DFT results

- sulvanite-type copper niobium selenide: DFT-r2SCAN average Bader charge of Cu 0.35 e, average Bader charge of Nb 1.55 e, average Bader charge of Se -0.65 e
- V3Fe2Al2 (space group R-3m): DFT-r2SCAN average Bader charge of V 0.41 e, average Bader charge of Fe -1.64 e, average Bader charge of Al 1.03 e